{"formula": "the gas-phase dissociative electron attachment e⁻ + ScCl2(NEtMe) → ScCl(NEtMe)⁻ (rearranged) + Cl", "xc": "CCSD(T)//ωB97X-D3(BJ)", "remark": "not checked against measurements; spin-contaminated", "thermochemical threshold energy at 0 K [eV]": 4.39}
{"formula": "Cl transfer to the surface (Si2Cl6* → SiCl2SiCl3* + Cl*) on the Si-terminated NbSi2(10-12) slab with a preadsorbed F layer of 13.7 atoms nm⁻²", "case": "supercell area of 1.53 nm²", "xc": "harmonic transition-state theory on RPBE//rev-vdW-DF2", "remark": "the surface itself rearranges; may include a further rebuilding of the surface; may be too fast, as any rise to the separated fragments isn't counted; the reactant is unbound in this method, so this means little", "log10 of the forward rate constant in s⁻¹ (200 °C)": -15.9, "log10 of the forward rate constant in s⁻¹ (300 °C)": -11.0, "log10 of the forward rate constant in s⁻¹ (400 °C)": -7.6}
{"formula": "gas-phase reaction Mn(allyl)2 → Mn(allyl) + allyl", "xc": "a collision-limit estimate on CCSD(T)//PBE0-D3(BJ)", "remark": "not checked against measurements; a ground state's spin is unsure; a large T1 diagnostic; the program warned about an electronic state", "log10 of an upper bound on the high-pressure rate constant in s⁻¹ (300 °C)": 0.4}
{"formula": "cubic Y2O3", "sg": "Ia-3", "case": "Ni on Y's site, on the Y site with 6 O neighbours at a mean 2.28 Å, net spin 2 μB at charge -1 and 1 μB at charge -2, in a metastable form at charge -2", "xc": "r2SCAN meta-GGA", "remark": "one vibration describes it poorly; from an extrapolated curve; such values missed their lab check", "Huang Rhys factor (charge -2, from the geometry of charge -1)": 71}
{"formula": "α-Al2O3", "case": "pair made of hafnium substituting for aluminum and hafnium substituting for aluminum (HfAl–HfAl), charge -1, spin 1/2, about Ci symmetry, nucleus: Al with 6 O at 1.84 to 2.00 Å, 2.91 Å from the atom with the most spin, mean of 2 alike", "xc": "PBEsol on HSE06 geometries", "quadrupole coupling eQVzz/h of ²⁷Al [MHz]": 2.59, "net spin on the atom (in its Voronoi cell) [electrons]": 0.004}
{"formula": "Q³ α-cristobalite SiO2(101) surface (4.9 SiOH nm⁻²)", "case": "band of the Mo-O stretch of O bonded to Mo (one mode per cell) at the reacting site after the step O-MoOCl3* + H2S → O-MoOCl2(SH)* + HCl (earlier: MoOCl4 binds at O-H and loses Cl as HCl), 1.6 nm² surface cell", "xc": "DFT (PBEsol)", "remark": "such values missed their lab check in r2SCAN+rVV10; the product may have lower forms", "harmonic wavenumber [cm-1]": 1025}
{"formula": "amorphous Ga-Zn-O with Ga:Zn = 1:1", "case": "Ga atom (bonded to 4 O; 2.44 Å from the defect) at an O vacancy (charge +2; the missing O was bonded to 2 Ga and 1 Zn; nearest metals Ga at 2.0 Å, Ga at 2.4 Å, Zn at 2.7 Å, Ga at 3.5 Å and Ga at 3.7 Å)", "xc": "r2SCAN meta-GGA", "remark": "such values missed their lab check; a learned potential made the glass", "quadrupole coupling C_Q of ⁷¹Ga [MHz]": -12.2, "field-gradient asymmetry η": 0.63}
{"formula": "amorphous InGaZnO4 (cooled at 3 K/ps)", "case": "In atom (with a share of the trapped electrons; neighbours O at 2.18, 2.29, 2.35 and 2.51 Å; nearest metal Zn at 2.63 Å; 2.6 Å from the defect) at interstitial H (charge -1; as a hydroxyl; nearest metals Zn at 2.5 Å, In at 2.5 Å, Zn at 2.5 Å, In at 2.6 Å and Zn at 2.6 Å)", "xc": "LAK ΔSCF on r²SCAN geometries", "remark": "not checked against measurements; a learned potential made the glass; it may ionize in a larger cell; metals trap two of the electrons, and in HSE06 such forms are almost never as stable as charge +1; includes a lasting rearrangement of the glass; without the cell's charged background, about 0.2 eV higher per unit of positive charge", "core-level In 3d binding-energy shift (relative to its element's mean in the defect-free film) [eV]": -0.35}
{"formula": "single iridium adatom on nickel (111) subjected to 1.5% in-plane biaxial compression", "xc": "r²SCAN+rVV10", "remark": "not checked against measurements", "hopping diffusion barrier in the easiest direction [eV]": 0.050}
{"formula": "monoclinic HfO2(-111) fluorinated to 18.3 F atoms/nm²", "case": "C atom (bonded to H, 2 C and Mg; C-C 1.39 to 1.49 Å, C-Mg 2.28 Å) of intact adsorbed MgCp2, adsorbed at an areal density of 0.76/nm²", "xc": "r²SCAN ΔSCF on r²SCAN+rVV10 geometries", "remark": "not checked against measurements; the surface is metastable, as it has a lower form; partly dissociated, with a bond stretched by over 18%; a bond of the surface opens", "core-level C 1s binding-energy shift (relative to C bonded to H, 2 C and Mg in gaseous MgCp2) [eV]": 1.04, "initial-state part of the C 1s shift (relative to C bonded to H, 2 C and Mg in gaseous MgCp2) [eV]": 2.20, "final-state (screening) part of the C 1s shift (relative to C bonded to H, 2 C and Mg in gaseous MgCp2) [eV]": -1.16}
{"formula": "hydrogenated amorphous silicon (a-Si:H) containing 10% hydrogen (H12Si108 supercell)", "case": "reaction Si-Si + CH3OH → Si-OCH3 + H-Si of one molecule with one Si-Si bond, at a 2.38 Å bond chosen as representative, where the Si under attack is bound to 4 Si and the departing Si to 4 Si, the latter's back bonds at 96°, 110° and 131° to the bond", "xc": "rev-vdW-DF2 on r²SCAN+rVV10 geometries", "remark": "the same calculation in r2SCAN+rVV10 missed its lab check on reaction energies; a learned potential made the glass; some cells of the glass have a lower form; the search may have missed a lower form", "reaction energy (from the free gas and the empty glass, negative if favourable) [eV]": 1.78}
{"formula": "bulk LiF", "sg": "Fm-3m", "case": "etch reaction LiF(s) + 2 CH3CN(g) → LiF(CH3CN)2(g)", "xc": "HSE06-D3(BJ)//r²SCAN+rVV10", "remark": "only r2SCAN+rVV10 has a lab check's verdict", "overall reaction energy per atom removed [eV]": 1.62}
{"formula": "reaction Ir(CH2CHCH2)(CO)3* + O* → Ir(CH2CCH2)(CO)3* + OH* on Ir(111) precovered with 7.4 O per nm²", "case": "supercell area of 1.61 nm²", "xc": "rev-vdW-DF2", "remark": "this method missed its lab check on clean surfaces' barriers; a ligand is bound by another atom than usual; an adsorbed state may be short-lived; the barrier may be far too high, as the path may not begin at the reactant's lowest pose", "activation barrier from the separately adsorbed reactants [eV]": 1.59}
{"formula": "polar orthorhombic (Pca21) Hf0.5Zr0.5O2 with Sr on 3.12% of the cation sites and compensating vacancies on 1.56% of the O sites", "case": "(001) film at 0% biaxial strain, one quasi-random Zr16Hf15SrO63 cell, uniform polarization reversal through the tetragonal structure", "xc": "DFT-LDA", "remark": "the same calculation in r2SCAN+rVV10 missed its lab check; real films switch at far lower fields", "intrinsic coercive field from the path's steepest slope (forward) [MV/cm]": 10.9, "intrinsic coercive field from the path's steepest slope (backward) [MV/cm]": 7.7}
{"formula": "the second intermediate in the aqueous cleavage of the Si-Ge bond of SiF3-Ge(SiH3)3 (a cluster model of SiGe) by HF", "case": "3 further explicit waters, etchant at 1 mol/L, associative path; at this point: with the bond broken and a new group on the center", "xc": "ωB97M-V/SMD//B3LYP-D4", "intrinsic atomic orbital charge on the central Si [e]": 2.17, "intrinsic atomic orbital charge on the leaving Ge [e]": -0.59}
{"formula": "nitrogen vacancy (V_N) in the vicinity of the HfO2/GaN(0001) interface", "case": "1.5 Å into the GaN from interface 1, the Ga face, (0001), of GaN against HfO2, total charge +1, reaction: the N vacancy + H2 → 2 H on its cations", "xc": "HISS", "remark": "one path at one site in one model; the start was held apart, and is no minimum; a doubtful saddle; may include a change elsewhere in the stack; no saddle lies above both ends; the climb out of an intermediate well exceeds this barrier; more than one step, with one saddle converged; not checked against measurements", "forward barrier [eV]": 0.00}
{"formula": "a shorted capacitor of tetragonal (P4mm) PbTiO3 (001) between Fe(001) electrodes", "case": "17 cation planes thick, ending in TiO2, bcc Fe strained to fit the film, abrupt single-domain model", "xc": "r²SCAN+rVV10", "remark": "the same calculation in HSE06 missed its lab check; carriers spilled into the film in r2SCAN+rVV10, so barriers and fields reflect a pinned band edge, not the interface; electrons in the film probably pin an interface's barrier", "electron barrier (interface that the polarization points away from) [eV]": 0.17, "electron barrier (interface that the polarization points toward) [eV]": -0.25, "hole barrier (interface that the polarization points away from) [eV]": 1.84, "hole barrier (interface that the polarization points toward) [eV]": 2.25}
{"formula": "reaction Rh(acac)(cod)* → Rh(cod)* + acac* on Rh(211) precovered with 7.3 CO per nm²", "case": "1.78 nm² cell, acac: acetylacetonate, cod: 1,5-cyclooctadiene", "xc": "harmonic transition-state theory on RPBE//rev-vdW-DF2", "remark": "no saddle, and the path may rise further; may be too fast, as any rise to the separated fragments isn't counted; the reactant is unbound in this method, so this means little", "log10 of the forward rate constant in s⁻¹ (200 °C)": 6.8, "log10 of the forward rate constant in s⁻¹ (300 °C)": 7.8, "log10 of the forward rate constant in s⁻¹ (400 °C)": 8.5}
{"formula": "pristine (101) facet of anatase TiO2", "case": "surface Ti atom (bonded to 5 O, and to Br of the adsorbate; 0.8 Å below the adsorbate-free surface's top heavy atom) beside intact adsorbed HBr, adsorbed at an areal density of 0.86/nm²", "xc": "r²SCAN ΔSCF on r²SCAN+rVV10 geometries", "remark": "its lab check passed, but had no case like this; at best metastable, as a reacted form is lower; less sure for a transition metal in a compound", "core-level Ti 2p3/2 binding-energy shift (relative to the substrate's own line) [eV]": -0.07, "initial-state part of the Ti 2p3/2 shift (relative to the substrate's own line) [eV]": -0.29, "final-state (screening) part of the Ti 2p3/2 shift (relative to the substrate's own line) [eV]": 0.22}
{"formula": "amorphous silicon nitride with excess silicon and 13 at.% incorporated H (SiN:H, simulated as Si52N56H16)", "case": "reaction Si-N + HCl → Si-Cl + H-N of one molecule with one Si-N bond, at one 1.73 Å bond picked as typical, with the attacked Si bonded to 1 H, 2 N and 1 Si, and the leaving N to 3 Si at angles of 108° and 127° to the bond", "xc": "r²SCAN on r²SCAN+rVV10 geometries", "remark": "the same calculation in r2SCAN+rVV10 missed its lab check on reaction energies; the glass is a bond-switching model; the attacked bond doesn't fully break", "reaction energy (from the free gas and the empty glass, negative if favourable) [eV]": 1.26}
{"formula": "reaction Ni(CH2CHCH2)(Cp)* → Ni(CH2CHCH)(Cp)* + H* on Si-terminated NiSi2(111) precovered with 2.6 N(CH3)2 per nm²", "case": "supercell area of 1.15 nm²", "xc": "RPBE//rev-vdW-DF2", "remark": "the reactant is unbound in this method, so this means little", "activation barrier from the adsorbed reactant [eV]": 1.40}
{"formula": "ordered GeSe0.25S0.75", "sg": "P-1", "case": "interstitial titanium (Ti_i), atomically ordered alloy", "xc": "r²SCAN+rVV10", "remark": "this charge state isn't settled", "distance from the Ti atom to its nearest neighbour, S (charge +4) [Å]": 2.33, "distance from the Ti atom to its nearest neighbour, S (charge +3) [Å]": 2.34, "distance from the Ti atom to its nearest neighbour, S (charge +1) [Å]": 2.36, "distance from the Ti atom to its nearest neighbour, S (charge -1) [Å]": 2.47, "distance from the Ti atom to its nearest neighbour, S (charge -2) [Å]": 2.51}
{"formula": "Si-terminated bare CoSi2(111) surface (outermost trilayer Si-Co-Si)", "case": "surface Si atom (bonded to 3 Co and 3 Si, and to F of the adsorbate; 0.1 Å below the adsorbate-free surface's top heavy atom) beside intact adsorbed MoF6, adsorbed at an areal density of 0.91/nm²", "xc": "r²SCAN+rVV10", "remark": "partly dissociated, with a bond stretched by over 18%; at best metastable, as a reacted form is lower", "shortest bond length Si-Co [Å]": 2.29, "longest bond length Si-Co [Å]": 2.33, "shortest bond length Si-Si [Å]": 2.49, "longest bond length Si-Si [Å]": 2.55, "bond length Si-F (to the adsorbate) [Å]": 1.71}
{"formula": "CdF2 (111) surface", "case": "ligand transfer F* + SiHCl(CH3)2 → Cl* + SiHF(CH3)2, which hands Cl to a top Cd atom (originally bonded to 7 F), 1.50 nm² supercell", "xc": "HSE06-D3(BJ)//r²SCAN+rVV10", "remark": "r2SCAN+rVV10 missed its lab check on barriers", "activation barrier (from the adsorbed state) [eV]": 0.22, "transition-state energy (relative to the separated reactants) [eV]": -0.33, "reverse barrier (from the adsorbed products) [eV]": 1.30}